Formula  Case  Functional  Remark  Thermodynamically stable charge state with EF at the 4H-SiC valence band maximum [e]  Stable defect charge in the n-type limit (EF = E_CBM) of 4H-SiC [e]
interstitial H near the interface of SiO2 on the polar faces of 4H-SiC (model 3)  5.0 Å into the 4H-SiC from interface 1, the Si face, (0001), of 4H-SiC against SiO2, bonded to 1 C + 1 Si at charge +1, bonded to 4 Si at charge -1  HSE06  one site in one model; shallow levels aren't counted; its depth differs with its charge  1  -1